Computed values

HSE12 run on K₂TeBr₃Cl₃ in Cm finished: calculated band-gap energy = 3.42 eV
DFT-PBEsol run on PbRaSeO₆ in P312 finished: E_f = -1.30 eV atom⁻¹
DFT-r2SCAN run on Cd₂BaCs₂Se₄ in C2/m, +2.4% strain applied along the [100] axis finished: min. optical phonon freq. at Γ (imag. as negative) = 34.03 cm⁻¹, average ε_∞ = 4.482, n_∞ (orientational average) = 2.117
r2SCAN+rVV10 run on ZnSnS₂ in R3m finished: hole effective mass (harmonic mean over directions) = 0.582 m_e
DFT-r2SCAN run on Au₂Ni₂La₃ in C2/m finished: V/N = 24.0 Å3/atom
DFT (LDA) run on ZnRhSc₂ in P4/mmm finished: V/N = 16.6 Å3/atom
HISS run on orthorhombic tridymite (SiO₂) in C222₁, (100)-plane biaxial strain: -2% finished: calculated band-gap energy = 8.54 eV; vs measured: unstrained SiO2 (amorphous, fused silica): band gap 9.0 eV (298 K)
DFT-PBEsol run on Sn₂Ru₃CoMn₂ in Fmmm finished: bulk modulus = 210 GPa
DFT-r2SCAN run on ordered InAs₀.₂Sb₀.₈ in I4̄ finished: min. optical phonon freq. at Γ (imag. as negative) = 51.09 cm⁻¹
DFT-r2SCAN run on RhRu₂ in P6̄m2 finished: min. optical phonon freq. at Γ (imag. as negative) = 83.70 cm⁻¹
HISS run on LaCaNaBr₆ in P3 finished: bulk modulus = 35 GPa
DFT-HSE06 run on Al₅NiY in P4/mmm finished: calculated band-gap energy = 0.00 eV
PET-OMat-S (machine-learned potential) run on RuZr₂Si₂ in Immm, +1% strain applied along the [001] axis finished: V/N = 16.9 Å3/atom
DFT-PBEsol run on GePbS₄ in I4̄ (remark: doubtful) finished: average ε_∞ = 8.154, n_∞ (orientational average) = 2.856
PET-OMat-S (machine-learned potential) run on RhMnFe₂La₂Si₄ in C222 finished: shear modulus (VRH average) = 66.10 GPa, Hill-averaged Young's modulus = 164.9 GPa, max. Γ phonon freq. (computed cell) = 403.9 cm⁻¹, mixing enthalpy with respect to I4̄m2 LaFeRhSi₂ and I4̄m2 LaFeMnSi₂ = 5.236 meV per atom, ν_H = 0.247, polycrystalline longitudinal elastic wave velocity v_l = 5.489 km/s
DFT-HSE06 run on Au₃Nb₄ in P6/mmm finished: calculated band-gap energy = 0.00 eV
DFT-HSE06 run on KSe in P63/mmc, on the lattice of KTe finished: calculated lowest direct band-gap energy E_dir = 1.852 eV
DFT-HSE06 run on Sr3Au2Mg2P4 in P-3m1 finished: shear modulus (VRH average) = 42.89 GPa, Hill-averaged Young's modulus = 105.3 GPa, elastic modulus C11 = 141.3 GPa, elastic modulus C12 = 48.45 GPa, elastic modulus C13 = 28.95 GPa, elastic modulus C33 = 99.46 GPa
PET-OMat-S (machine-learned potential) run on Pb₂SrBa₃S₈ in C2 finished: min. optical phonon freq. at Γ (imag. as negative) = 43.19 cm⁻¹
HSEsol run on WTiC in Cm finished: density of electronic states g(E) within roughly 0.2 eV on either side of the Fermi level = 0.274 states/eV per atom
DFT-r2SCAN run on Sb₃AsN₄O₄ in P1 finished: average ε_∞ = 3.895, n_∞ (orientational average) = 1.974
PET-OMAD-S (machine-learned potential) run on ZrVGa in P4/nmm finished: E_f = -0.41 eV atom⁻¹
DFT-PBEsol run on AgCuSc2S4 in I-42m finished: min. optical phonon freq. at Γ (imag. as negative) = 18.41 cm⁻¹
PET-OMat-S (machine-learned potential) run on SnGeSi in C2/m finished: lattice thermal conductivity at 300 K, averaged over x, y and z = 21.27 W m-1 K-1, average κ_L at 300 K (isotopically pure) = 22.90 W m-1 K-1
DFT-r2SCAN run on AgRhTi₄ in P4/mmm finished: cell length a = 3.015 Å, lattice parameter c = 10.72 Å, crystallographic density D_x = 6.854 g/cc, average nearest-neighbor distance = 2.747 Å
PET-OMat-S (machine-learned potential) run on In₃Ni₂Zr in P6/mmm finished: E_f = 0.00 eV atom⁻¹
DFT (LDA) run on GaSeI in C2/m, lattice fixed to that of AlSeI finished: min. optical phonon freq. at Γ (imag. as negative) = 27.85 cm⁻¹
PET-OMat-S (machine-learned potential) run on AlCoIrZr in F4̄3m finished: min. optical phonon freq. at Γ (imag. as negative) = 155.7 cm⁻¹
DFT-r2SCAN run on In₃Hg₃As₂PSe₃ in Cm, (010)-plane biaxial strain: +4.5% finished: strain energy = 33.65 meV per atom, average in-plane stress (tensile positive) = 4.103 GPa
SevenNet-0 (machine-learned potential) run on ZrS in P-62m finished: E_f = -1.12 eV atom⁻¹
DFT-HSE06 run on IrSiGe in Pmn21 finished: bulk modulus = 170 GPa
optB88-vdW run on ZrScN in P3m1 finished: V/N = 16.2 Å3/atom